Q: What does vdW-DF give for trigonal SrH₂S₂ (P-3m1)?
A: The polycrystalline shear modulus in the Voigt-Reuss-Hill approximation is 7.35 GPa, the modulus of elasticity (Hill average) is 19.19 GPa, the C11 is 36.12 GPa, the C12 is 20.78 GPa and the C13 is 9.54 GPa.

Task: estimate the r2SCAN-L result for PdNi4Cu4In3 (P3m1) (at 9 GPa).
Answer: calculated Eg 0.00 eV

Task: estimate the TASK result for YLiO2 (P63/mmc).
Answer: me* 0.60 mₑ

Q: What does GFN1-xTB (tight binding) give for orthorhombic ZrMo₃S₈ (zirconium molybdenum sulfide) (Imm2) (ε_biax = +2% in the (010) plane) (remark: doubtful: it relaxed to a cell whose proportions differ from the given one's by over 8%)?
A: The volume is 19.3 Å3/atom.